Simulation summary

## Ru, (0001)-oriented surface, 10.7 Å thin film
r2SCAN meta-GGA results
work function: 4.92 eV
experimental value: work function 5.52 eV (single crystal, (0001) face, photoemission)

## Al$_{12}$W [Im-3, No. 204], (001)-oriented surface, 11.3 Å thin film
DFT (PBE) results
work function: 4.04 eV

## Ta$_2$GeTe [Imm2, No. 44], (010)-oriented surface, 5.4 Å thin film
DFT (PBEsol) results
work function: 4.37 eV

## WN [P6$_3$mc, No. 186], (10-10)-oriented surface, 5.0 Å thin film
r2SCAN meta-GGA results
work function: 4.86 eV
experimental value: WN (phase not stated): work function 5 eV